Computed values

Within HSE06, the (100) surface of YNiF5 in C2/c (8.1 Å film) (remark: not the ground state) is found to have a valence band maximum below the vacuum level of 9.23 eV.
a (100)-oriented FeSbSe surface in P21/c (11.3 Å thick layer) was studied in HSE06, where its valence band maximum below the vacuum level equals 5.20 eV.